Simulation summary

[HSE] ordered Al0.25In0.75P0.5Sb0.5 in Cm: enthalpy of mixing ΔH_mix from the Cm end members Al2PSb and In2PSb = 7.856 meV atom⁻¹